First-principles data

When the (110) surface of TiNbCN [P4/mmm] (8.8 Å film) is calculated with PBEsol, the work function is 3.4 eV.